crystal, symmetry, system, method, surface energy [J/m2]
tetragonal LaAg₂Al₂, "P4/nmm, tetragonal", (112) surface, DFT (r2SCAN), 1.1
cubic CaAu₂In, "Fm3̄m, cubic", (111) surface, r²SCAN+rVV10, 1.1